Mo at the Rh(111)/TaN(0001) coincidence interface with N-terminated WC-type TaN (solute coverage 1 atom per 1.00 nm², 16:13 coincidence cell, 13.9° rotation, TaN strained 1.5% and 1.5%) was studied in RPBE (remark: not checked against measurements; an idealized interface, with no sites tried inside the TaN), where its segregation energy at the most stable site, relative to a substitutional site in bulk Rh (negative = favorable segregation) equals -0.24 eV.
Within GGA-PBEsol, Ge segregant at the Al-terminated Rh(111)/α-Al₂O₃(0001) coincidence interface (solute coverage 1 atom per 0.75 nm², 3:1 coincidence cell, 30° rotation, Al₂O₃ strained -2.2% and -2.2%) (remark: not checked against measurements; an idealized interface, with no sites tried inside the Al2O3; the cell's two interfaces act on each other across the thin layer) is found to have a segregation energy at the most stable site, relative to a substitutional site in bulk Rh (negative = favorable segregation) of -0.31 eV.
W-segregated Rh(111)/TiN(001) coincidence interface (most compressed Rh site substituted (one solute per 1.00 nm²), 16:11 commensurate cells, misorientation 4.3°, TiN strains 2.4% and -0.8%) was studied in r²SCAN (remark: not checked against measurements; an idealized interface, with no sites tried inside the TiN), where its E_seg vs. substitutional solute in bulk Rh (E_seg < 0: segregation favored) equals -0.01 eV.
Within r²SCAN, Ti at the coincidence interface of Rh(111) with Ti(0001) (substitution on the most open Rh site at one solute atom per 1.00 nm², 16:13 surface-cell supercell, twisted 13.9°, Ti strained by 1.6% and 1.6%) (remark: not checked against measurements; an idealized interface, with no sites tried inside the Ti) is found to have an E_seg vs. substitutional solute in bulk Rh (E_seg < 0: segregation favored) of 1.55 eV.
Ti impurity at the Σ9 (114)[1-10] symmetric tilt grain boundary in face-centered cubic Rh (solute replacing Rh at the GB plane, 1.23 nm² of boundary per solute atom) was studied in r²SCAN (remark: this method missed its lab check), where its E_seg vs. substitutional solute in bulk Rh (E_seg < 0: segregation favored) equals -0.05 eV.
Within GGA-PBEsol, the Co atom at the coherent Rh/Ru interface with Rh(111) ∥ Ru(0001) (area per solute 0.75 nm², surface cell ratio 1:1, relative rotation 0°, residual Ru strain -0.6% / -0.6%) (remark: not checked against measurements; an idealized interface, with no sites tried inside the Ru) is found to have a segregation energy at the most stable site, relative to a substitutional site in bulk Rh (negative = favorable segregation) of 0.01 eV.
Ge at the coincidence interface of Rh(111) with β-Si3N4(0001) (one solute atom per 1.56 nm², matched at 25:3 surface cells, rotated by 30°, Si3N4 strained by 2% and 2%) was studied in r²SCAN (remark: not checked against measurements; an idealized interface, with no sites tried inside the Si3N4), where its segregation energy at the most stable site, relative to a substitutional site in bulk Rh (negative = favorable segregation) equals -0.89 eV.